Within PBE0-D3(BJ)//ωB97X-D3(BJ), the gas-phase ion-pair formation e⁻ + MoCl2(OMe) → MoCl2⁻ + OCH3⁺ (rearranged) + e⁻ (remark: not checked against measurements) is found to have a thermochemical reaction threshold ΔE(0 K) of 8.70 eV.

the gas-phase dissociative ionization e⁻ + Si(OMe)3(OCH2CF3) → Si(OMe)2(OCH2CF3) + OCH3⁺ (rearranged) + 2 e⁻ was studied in ωB97M-V//ωB97X-D3(BJ) (remark: not checked against measurements), where its thermochemical reaction threshold ΔE(0 K) equals 12.55 eV.

Within B2GP-PLYP-D3(BJ)//ωB97X-D3(BJ), the gas-phase ion-pair formation e⁻ + AlMe2(OH) → AlMe(OH)⁺ + CH3⁻ + e⁻ (remark: not checked against measurements) is found to have a thermochemical reaction threshold ΔE(0 K) of 10.04 eV.

the gas-phase ion-pair formation e⁻ + HNC → NH⁻ + C⁺ + e⁻ (parent molecule: hydrogen isocyanide) was studied in ωB97M-V//ωB97X-D3(BJ) (remark: not checked against measurements), where its thermochemical reaction threshold ΔE(0 K) equals 20.13 eV.